First-principles data

* Ti2CN [I41/amd], Ir migration by the vacancy mechanism, an ordered alloy, on Ti's site, paired with a vacancy of Ti: r²SCAN (remark: this method missed its lab check) activation energy of diffusion at a fixed vacancy concentration 3.75 eV
* single Sn adatom on clean TaC(100): rev-vdW-DF2 (remark: the same calculation in r2SCAN+rVV10 missed its lab check on metal adatoms) energy change on adsorbing an isolated atom on the surface (negative if bound) -3.516 eV
* hydroxylated α-cristobalite SiO2(101) (single silanols, 4.9 OH/nm²), band of the O-H stretch of OH bonded to Hf and Si (one mode per cell) at the reacting site before the step Hf-O-H* + ZnEt2 → Hf-O-ZnEt* + C2H6 (earlier: HfCl4 binds at O-H and loses Cl as HCl, then H2O replaces the grafted group's Cl with OH, releasing HCl (three times)), 1.6 nm² cell: GGA-PBEsol (remark: not checked against measurements; rough, from few k-points) per-cell infrared absorption intensity summed over x and y in the surface plane 170 km/mol
* the reaction Ti(CH3)Cl3* + AlCl3* → Ti(CH3)Cl2* + AlCl4* on Al-terminated Al3Ti(110): r2SCAN+rVV10//rev-vdW-DF2 (remark: the same calculation in rev-vdW-DF2 missed its lab check; further bonds break past the saddle) activation barrier with respect to the separately adsorbed reactants 0.92 eV
* freestanding (-111)-oriented monoclinic HfO2 (P21/c) thin film with a thickness of 6 cation layers, with 2 H2O taken up on each face, doped with 2 N for O and 1 O vacancy per 44 Å² cell, dopants in the outermost cation layer: r2SCAN+rVV10 (remark: not checked against measurements) mean number of cations bound to NH2 2, mean bond length of NH2 2.30 Å, mean Bader charge of NH2 -0.63 e, distance between the two closest N atoms 3.63 Å, shortest N–V_O distance 3.36 Å, mean change of the bond vectors well away from the dopants 0.00 Å
* N2H4* → 2 NH2* on Cp-precovered Ru(10-15) (1.8 Cp/nm²), 1.69 nm² cell: harmonic transition-state theory on r2SCAN+rVV10//rev-vdW-DF2 (remark: the same calculation in rev-vdW-DF2 missed its lab check on clean surfaces' barriers) log₁₀ of the forward rate constant kf (s⁻¹) at 200 °C 10.6, log₁₀ of the forward rate constant kf (s⁻¹) at 300 °C 11.1, log₁₀ of the forward rate constant kf (s⁻¹) at 400 °C 11.5, log10 of the reverse rate coefficient in s⁻¹ per surface site at 300 °C, for unit coverages of the reacting species -11.8
* AlEt3 adsorbed on Ge(100)-(2×1), with one OH and one H on each dimer, and every OH on the same side of the row, coverage 0.78 per nm², intact: ωB97M-V//r2SCAN+rVV10 (remark: not checked against measurements; counts from the monomer, though the vapour can be largely dimers; at best metastable, as a reacted form is lower in r2SCAN+rVV10) adsorption energy (negative if bound) -1.73 eV
* F_i in a-Ga-Zn-O (Ga:Zn = 1:2), at a site where it rests at charge -1 as a fluoride ion, with F bonded to Ga at 1.96 Å, Zn at 2.05 Å, Zn at 2.42 Å, Fermi level at the conduction band minimum, against ½F2: HSE06 (relaxed in HSE06) (remark: a learned potential made the glass; not checked against measurements; one site in one model) E_f (q = -1) -3.23 eV
* BAs (space group F-43m) doped with 5.7×10²⁰ cm⁻³ Si occupying 1.56% of the B sublattice, periodic array of neutral dopants, at the undoped r2SCAN lattice, no spin-orbit coupling: r²SCAN (remark: not checked against measurements) EF relative to the CB edge 0.192 eV
* nitrogen dangling bond with three Ga neighbours plus an added F atom, near the interface of an Al2O3 on GaN(0001) stack, 1.2 Å into the GaN from interface 2, the N face, (000-1), of GaN against Al2O3: HISS (remark: one site in one model; a lower structure may be missing; the passivant doesn't stay bonded at the defect; the defect moves or rebonds away from this site; its depth differs with its charge; the same calculation in HSE06 missed its lab check) thermodynamic charge transition level ε(0/-1) referenced to the GaN valence band maximum 1.07 eV, thermodynamic charge transition level ε(-1/-2) referenced to the GaN valence band maximum 2.15 eV
* m-HfO2(001) on a-SiO2, O atom (bonded to 2 Si at 1.60 to 1.61 Å with an angle of 145°; 7.5 Å from the defect's centre; 4.9 Å into the amorphous SiO2 from the other interface) at interstitial H (charge +1; 1.3 Å into the amorphous SiO2 from the interface) in a stack: r2SCAN ΔSCF on HSE06 geometries (remark: atoms' shifts narrowly missed their lab check; one small model of the interface) O 1s core-level shift relative to the same atom in the defect-free structure 0.16 eV
* single O atom inserted into amorphous W2N, in one cell, at the highest saddle of the easiest endless path, with nearby atoms W 1.92, W 1.94, W 2.19, W 2.23 Å away, without zero-point energy: PBEsol on rescaled r2SCAN geometries (remark: not checked against measurements; a site's energy may be too low, if the glass itself settled; a cell of the glass isn't fully settled; the settled glass's own saddles weren't calculated, which makes the barrier unsure; a most stable site has a host atom moved to another place, and a lower one may have been missed; for H in metallic glasses such barriers are mostly above the measured ones; a learned potential made the glass) Ea for diffusion 3.67 eV
* amorphous In-Zn-O with In:Zn = 2:1, O atom (of a hydroxyl; neighbours In at 2.17 Å (which has 5 O), In at 2.19 Å (6 O); H at 0.991 Å; 0.99 Å from the defect) at interstitial H (charge +1; as a hydroxyl; nearest metals In at 2.4 Å, In at 2.7 Å, In at 2.8 Å, In at 2.9 Å and In at 3.3 Å), 1 eV broadening, energy scale calibrated to ZnO's measured peak: r2SCAN with half a core hole (remark: not checked against measurements; a learned potential made the glass) cross section at the 1st of 2 maxima in the O K-edge NEXAFS spectrum 0.89 Mb, O K-edge XAS peak cross-section (peak 2 of 2) 1.49 Mb
* Al,Sc-codoped t-HfO2 (P42/nmc) with 3.12% Al and 3.12% Sc on the cation sublattice and 1.56% of O sites vacant for charge compensation, stress-free, one quasi-random Hf30AlScO63 cell: GGA-PBEsol (remark: not checked against measurements; the tetragonal cell is distorted, and is tetragonal only on average) orientationally averaged ε∞ 5.04
* reaction Al(iPr-amd)(CH3)2* → Al(CH3)2* + iPr-amd* on Al/Cu-terminated θ-CuAl2(101), iPr-amd: N,N'-diisopropylacetamidinate: r2SCAN+rVV10//rev-vdW-DF2 (remark: this method puts whole depositions too far uphill) energy of reaction with all species adsorbed separately -0.08 eV
* the reaction N(CH3)2* → CH3NCH2* + H* on Si-terminated NbSi2(10-12) precovered with 5.9 N per nm², 1.53 nm² cell: optB88-vdW//rev-vdW-DF2 (remark: the same calculation in rev-vdW-DF2 missed its lab check on clean surfaces' barriers; the layer has a lower arrangement that the search missed; the surface itself rearranges; the barrier may be too low, as DFT didn't follow the whole path) difference in gas-referenced transition-state energy between the covered and clean surfaces (covered − clean) -0.23 eV
* an extra Sn atom in amorphous Si4O5N2, charge +1, Fermi level at mid-gap, mean over cells' lowest sites: PBEsol on r2SCAN geometries (remark: not checked against measurements; a learned potential made the glass; charge or spin leaves the guest in some cells) solution energy with bulk tin as the reference state 1.75 eV, solution energy referenced to the isolated Sn atom -1.82 eV
* near-interface Ge dangling bond with two Si and one Ge back-bonds at SiO2 on strain-relaxed Si0.25Ge0.75(001), 1.4 Å into the Si0.25Ge0.75 from interface 1, total charge +1, reaction: Ge-H → bare Ge + H in a nearby bond: HSE06 + transition-state theory with a kT/h prefactor (remark: one path at one site in one model; this method missed its lab check) common logarithm of the zero-point-corrected back-reaction rate in s⁻¹ at 125 °C 6.6, common logarithm of the zero-point-corrected back-reaction rate in s⁻¹ at 400 °C 9.4
* a shorted capacitor of wurtzite Al0.67Sc0.33N (0001) on Ti-ended TiN(111) and under W(110), 8 cation planes thick, ordered alloy with zigzag chains of the rarer cation, rock-salt TiN and bcc W strained to fit the film, abrupt single-domain model, polarized toward the top interface: r2SCAN+rVV10 (remark: not checked against measurements; the bottom electrode is strained by up to 5.6%) internal electric field along the film normal (positive along the polarization) 4.7 MV/cm
* alpha-Al2O3, defect pair of a N-for-O substitution and a Ca-for-Al substitution, charge +1, spin 1/2, about C1 symmetry: DD-PBE0 on HSE06 geometries (remark: this charge is never the stable one) net unpaired spin on all aluminum atoms combined 0.02 electrons, net unpaired spin on all calcium atoms combined 0.00 electrons, net unpaired spin on all nitrogen atoms combined 0.62 electrons, net unpaired spin on all oxygen atoms combined 0.36 electrons
* a free-standing (210) film of 3 cation layers cut from antipolar orthorhombic (Pbca) Hf0.5Zr0.5O2, indexed on a 10.0 × 5.2 × 5.1 Å cell, Hf and Zr in alternate planes, bare: r2SCAN+rVV10 (remark: not checked against measurements; it may have no barrier to the lower form; only metastable) E − E_min (E_min: lowest energy found for this film) 197 meV per cation
* hydroxylated wurtzite ZnO(0001), with 5.6 bridging OH per nm², surface Zn atom (bonded to 3 O, and to O of the adsorbate; 1.3 Å below the adsorbate-free surface's top heavy atom) beside intact adsorbed hexafluoroacetylacetone (enol), coverage 0.92 per nm²: HSE06 ΔSCF on r2SCAN+rVV10 geometries (remark: its lab check passed, but had no case like this; the slab has an unscreened polarization field; the slab's own field lowers the top's lines by roughly 0.2 eV against the substrate's; a bond of the surface opens) Zn 2p3/2 chemical shift referenced to the substrate's own Zn 2p3/2 line 0.03 eV
* OsAl [#221], vacancy-mediated K diffusion, on Os's site, paired with a vacancy of Os: RPBE on r2SCAN geometries (remark: the same calculation in r2SCAN missed its lab check; an upper bound) activation energy of diffusion at a fixed vacancy concentration 2.27 eV
* amorphous In-Ga-O with In:Ga = 1:1, O atom (bonded to 2 In and 1 Ga; 3.39 Å from the defect) at interstitial H (charge -1; as H on metal; nearest metals In at 1.8 Å, In at 2.0 Å, Ga at 3.1 Å, Ga at 3.5 Å and Ga at 3.7 Å): r²SCAN (remark: such values missed their lab check; a learned potential made the glass; usually not the lowest form at this charge) electric quadrupole coupling constant C_Q of the O-17 nucleus 5.46 MHz, electric field gradient asymmetry parameter 0.33
* gaseous ZrCl(OH), name: chloro(hydroxo)zirconium: G0W0@ωB97X-D3(BJ)//ωB97X-D3(BJ) (remark: not checked against measurements; a ground state's spin is unsure) negative of the energy of occupied level 1 relative to vacuum, counted from the highest, degenerate levels grouped 7.0 eV, negative of the energy of occupied level 2 relative to vacuum, counted from the highest, degenerate levels grouped 7.3 eV, negative of the energy of occupied level 3 relative to vacuum, counted from the highest, degenerate levels grouped 11.5 eV, negative of the energy of occupied level 4 relative to vacuum, counted from the highest, degenerate levels grouped 12.1 eV, negative of the energy of occupied level 5 relative to vacuum, counted from the highest, degenerate levels grouped 12.5 eV, negative of the energy of occupied level 6 relative to vacuum, counted from the highest, degenerate levels grouped 17.0 eV
* amorphous In-Zn oxide (In:Zn = 1:3), O atom (bonded to 2 In and 2 Zn; 3.13 Å from the defect) (the lower in coupling of 2 such) at an O vacancy holding one H (charge +1; as H on metal; the missing O was bonded to 1 In and 3 Zn; nearest metals Zn at 1.8 Å, Zn at 2.0 Å, In at 2.4 Å, Zn at 2.5 Å and Zn at 3.0 Å): HSE06 on r2SCAN geometries (remark: such values missed their lab check; a learned potential made the glass) electric quadrupole coupling constant C_Q of the O-17 nucleus -3.94 MHz
* O vacancy near the SiO2/Si0.75Ge0.25(001) interface, with Si0.75Ge0.25 strained to Si, 5.7 Å into the amorphous SiO2 from interface 1, total charge 0, reaction: Si-Si + a free H atom → Si• + H-Si, or a bridge of H: HISS + transition-state theory with a kT/h prefactor (remark: one path at one site in one model; may include a change elsewhere in the stack; not checked against measurements) common logarithm of the zero-point-corrected back-reaction rate in s⁻¹ at 125 °C -11.0, common logarithm of the zero-point-corrected back-reaction rate in s⁻¹ at 400 °C -1.0
* monoclinic (P21/c) HfO2 with Mg on 6.25% of the cation sites and W on 6.25% of the cation sites, stress-free, one quasi-random Hf28Mg2W2O64 cell: r²SCAN (remark: not checked against measurements) energy relative to the polar orthorhombic Pca2_1 phase -55.0 meV per formula unit
* arsenic vacancy with 2 added fluorine atoms near the interface of Al2O3 on Ga-terminated GaAs(001), 1.7 Å into the GaAs from interface 1, the upper cation-terminated (001) face of GaAs against Al2O3: HSE (remark: one site in one model; the defect moves or rebonds away from this site; includes a wider rearrangement of the stack; a lower state of another sort isn't counted; not checked against measurements) ΔE_rxn for passivation at EF = (EC + EV)/2 of GaAs (molecular F2 reservoir, negative = exothermic) -8.05 eV, passivation reaction energy (negative if exothermic) from 2 HF, releasing H2 (Fermi level at mid-gap of GaAs) -2.24 eV
* gas-phase abstraction by CF3 from Al(CH3CH(CH3)O)(CH3)2, giving Al(CH3C(CH3)O)(CH3)2 + CHF3: ωB97X-D3(BJ) net atomic charge of Al in the first product by Hirshfeld partitioning 0.62 e, d(C–H) of the new bond in the second product 1.10 Å, Mayer bond order of the new C-H bond in the second product 0.99, Hirshfeld charge on C in the second product 0.21 e
* (100)-oriented Si0.5Ge0.5 with a bare surface (tilted dimers, p(2×2) superstructure), C atom (in C8H13Pt; bonded to 3 H and Pt; C-Pt 2.06 Å) of reacted Pt(MeCp)Me3 (split into C8H13Pt (on Ge and Si) and CH3 (on Si)), coverage 0.82 per nm²: r2SCAN ΔSCF on r2SCAN+rVV10 geometries (remark: its lab check passed, but had no case like this; one random arrangement of the alloy; other products may be lower) C 1s binding energy (referenced to the vacuum level of the adsorbate-free surface, calibrated to one measured line) 289.07 eV
* near-interface V_O–N complex for a-Al2O3 on ZnO(11-20), 0.5 Å into the amorphous Al2O3 from interface 1: HSE (remark: one site in one model; the glass itself may hold the carrier; includes a wider rearrangement of the stack; this method missed its lab check) thermodynamic charge transition level ε(+3/+2) referenced to the ZnO valence band maximum 0.80 eV, thermodynamic charge transition level ε(+2/+1) referenced to the ZnO valence band maximum 0.89 eV